Q: What does transition-state theory on rev-vdW-DF2//r2SCAN+rVV10 give for tricarbonyl(trimethylenemethane)ruthenium adsorbed on a full inhibitor layer of benzaldehyde (bound by benzaldehyde → C7H5O* + ½ H2; 2.5 per nm²), less one molecule per cell, on bare Ru(0001) (1.57 nm² cell) (remark: not checked against measurements; it binds more strongly between the inhibitors; with estimated vibrations)?
A: The Arrhenius activation energy of molecular desorption at 250 °C is 0.54 eV, the 150 °C rate constant for desorption as the intact molecule, as log10(k/s⁻¹) is 11.1 and the 250 °C rate constant for desorption as the intact molecule, as log10(k/s⁻¹) is 12.4.

Task: estimate the transition-state theory on HSE06-D3(BJ)//r2SCAN+rVV10 result for bis(cyclopentadienyl)ruthenium adsorbed on β-Si3N4(0001) with 6.0 OH/nm² and 6.0 NH/nm² (1.50 nm² of surface per supercell) (remark: not checked against measurements; the slab has a lower form).
Answer: Arrhenius activation energy of molecular desorption at 250 °C 0.59 eV, 150 °C rate constant for desorption as the intact molecule, as log10(k/s⁻¹) 9.7, 250 °C rate constant for desorption as the intact molecule, as log10(k/s⁻¹) 11.0, 350 °C rate constant for desorption as the intact molecule, as log10(k/s⁻¹) 11.9 and 450 °C rate constant for desorption as the intact molecule, as log10(k/s⁻¹) 12.6

Task: estimate the transition-state theory on HSE06-D3(BJ)//r2SCAN+rVV10 result for (cyclopentadienyl)tris(dimethylamido)hafnium adsorbed on a full inhibitor layer of butyl(dimethylamino)dimethylsilane (bound by SiMe2(nBu)(NMe2) + H* → SiC6H15* + C2H7N; 2.5 per nm²) on amorphous HfO2 surface with an OH density of 6.7 nm⁻² (1.19 nm² of surface per supercell) (remark: not checked against measurements; one patch of a glass that a learned potential made; with estimated vibrations).
Answer: Arrhenius activation energy of molecular desorption at 250 °C 0.71 eV, 150 °C rate constant for desorption as the intact molecule, as log10(k/s⁻¹) 10.6 and 250 °C rate constant for desorption as the intact molecule, as log10(k/s⁻¹) 12.3

Q: What does transition-state theory on r2SCAN+rVV10 give for MoOF4 adsorbed on methyl-functionalized amorphous SiO2 (model of SiOCH) with 2.8 Si-CH3/nm² and 1.4 OH/nm² (1.45 nm² of surface per supercell) (remark: not checked against measurements; one patch of a glass that a learned potential made; the slab may have a lower form)?
A: The Arrhenius activation energy of molecular desorption at 250 °C is 0.80 eV, the log10 of the pre-exponential factor for molecular desorption in s⁻¹ at 250 °C is 17.1, the 150 °C rate constant for desorption as the intact molecule, as log10(k/s⁻¹) is 7.5, the 250 °C rate constant for desorption as the intact molecule, as log10(k/s⁻¹) is 9.3, the 350 °C rate constant for desorption as the intact molecule, as log10(k/s⁻¹) is 10.6 and the 450 °C rate constant for desorption as the intact molecule, as log10(k/s⁻¹) is 11.4.

Q: What does transition-state theory on optB88-vdW//r2SCAN+rVV10 give for bis(ethylcyclopentadienyl)ruthenium adsorbed on a full inhibitor layer of 1,2,4-triazole (bound by triazole → C2H2N3* + ½ H2; 5.6 per nm²) on clean TiN(100) (1.78 nm² of surface per supercell) (remark: not checked against measurements; with estimated vibrations)?
A: The Arrhenius activation energy of molecular desorption at 250 °C is 1.08 eV, the 150 °C rate constant for desorption as the intact molecule, as log10(k/s⁻¹) is 5.3, the 250 °C rate constant for desorption as the intact molecule, as log10(k/s⁻¹) is 7.8 and the 350 °C rate constant for desorption as the intact molecule, as log10(k/s⁻¹) is 9.5.

Task: estimate the transition-state theory on HSE06-D3(BJ)//r2SCAN+rVV10 result for tricarbonyl(cycloheptatriene)molybdenum adsorbed on a full inhibitor layer of ethanol (bound by EtOH + OH* → C2H5O* + H2O; 5.4 per nm²) on amorphous Al2O3 surface with an OH density of 7.2 nm⁻² (1.11 nm² of surface per supercell) (remark: not checked against measurements; one patch of a glass that a learned potential made; the slab has a lower form; with estimated vibrations).
Answer: Arrhenius activation energy of molecular desorption at 250 °C 0.55 eV, 150 °C rate constant for desorption as the intact molecule, as log10(k/s⁻¹) 11.4 and 250 °C rate constant for desorption as the intact molecule, as log10(k/s⁻¹) 12.7

Q: What does transition-state theory on rev-vdW-DF2//r2SCAN+rVV10 give for trichloro(propyl)silane adsorbed on bare Cu(111) (0.88 nm² cell) (remark: this method missed its lab check on desorption)?
A: The Arrhenius activation energy of molecular desorption at 250 °C is 0.48 eV, the 150 °C rate constant for desorption as the intact molecule, as log10(k/s⁻¹) is 11.3 and the 250 °C rate constant for desorption as the intact molecule, as log10(k/s⁻¹) is 12.5.

Task: estimate the transition-state theory on r2SCAN+rVV10 result for bis(tert-butylimido)bis(dimethylamido)molybdenum adsorbed on clean Mo(110) (1.54 nm² of surface per supercell).
Answer: Arrhenius activation energy of molecular desorption at 250 °C 5.34 eV, log10 of the pre-exponential factor for molecular desorption in s⁻¹ at 250 °C 24.0, 150 °C rate constant for desorption as the intact molecule, as log10(k/s⁻¹) -39.7, 250 °C rate constant for desorption as the intact molecule, as log10(k/s⁻¹) -27.5, 350 °C rate constant for desorption as the intact molecule, as log10(k/s⁻¹) -19.2 and 450 °C rate constant for desorption as the intact molecule, as log10(k/s⁻¹) -13.3

Task: estimate the transition-state theory on rev-vdW-DF2//r2SCAN+rVV10 result for bis(cyclopentadienyl)dihydridomolybdenum adsorbed on a full inhibitor layer of bis(dimethylamino)dimethylsilane (bound by SiMe2(NMe2)2 → SiC4H12N* + C2H6N*; 1.3 per nm²), less one molecule per cell, on clean W(110) (1.48 nm² of surface per supercell) (remark: not checked against measurements; with estimated vibrations).
Answer: Arrhenius activation energy of molecular desorption at 250 °C 4.20 eV, 150 °C rate constant for desorption as the intact molecule, as log10(k/s⁻¹) -32.2, 250 °C rate constant for desorption as the intact molecule, as log10(k/s⁻¹) -22.6 and 350 °C rate constant for desorption as the intact molecule, as log10(k/s⁻¹) -16.1